Computed values

At the PBEsol level, the (11-20) surface of AlB2 in P6/mmm (9.0 Å film) shows a work function Φ of 4.9 eV.

At the PBEsol level, orthorhombic NbPtGe in Pnma, No. 62 shows a DOS within ~0.4 eV of EF of 0.646 states/eV per atom.